DFT results

When Ag2CuSn (Pmm2, No. 25) (uniaxial strain ∥ [001]: -1%) is calculated with LDA, the cell volume per atom is 16.5 Å3/atom.